Calculated properties

* an isolated pair of neutral B and W atoms, lowest electronic state found: scalar-relativistic r²SCAN energy of the highest occupied orbital at an internuclear distance of 1 Å -4.05 eV, energy of the highest occupied orbital at an internuclear distance of 1.1 Å -4.16 eV, energy of the highest occupied orbital at an internuclear distance of 1.2 Å -4.03 eV, energy of the highest occupied orbital at an internuclear distance of 1.3 Å -4.53 eV, energy of the highest occupied orbital at an internuclear distance of 1.4 Å -4.69 eV, energy of the highest occupied orbital at an internuclear distance of 1.5 Å -4.83 eV